DFT results

We ran r²SCAN on the (100) surface of Y2PdGe2 (P4/mbm) (6.8 Å film) and found that its ⟨d_NN⟩ is 2.739 Å, its film thickness t from the outermost nuclear positions is 5.763 Å and its min. internuclear distance is 2.555 Å. When CaVGe₃ (P6₃/mmc) is calculated with HSE, the electronic density of states near the Fermi level (within about 0.2 eV) is 0.351 states/eV per atom. We ran SevenNet-l3i5 (machine-learned potential) on Rb₂Li₄Ac₂Bi₃Sb (Cm) and found that its mean atomic volume is 34.8 A^3/atom. We ran r²SCAN on a neutral vacant tungsten site in TiWB₂ (Amm2) (28-atom cell) and found that its average nearest-neighbor outward relaxation at the defect site is 0.000 Å and its maximum host-atom displacement is 0.106 Å.